DFT results

Crystal	Case	Method	Remark	Smallest interatomic distance between non-bonded adsorbate Cl and surface Ti atoms [Å]	Maximum change in Cl–Cl bond length upon adsorption [Å]
Cl<sub>2</sub> adsorbate on the (110) face of fluorinated rutile TiO<sub>2</sub>, 5.2 terminal F/nm² and 5.2 bridging F/nm²	adsorbed as the whole molecule, 0.87 per square nanometre	r2SCAN+rVV10	the surface is metastable, as it has a lower form	4.04	0.004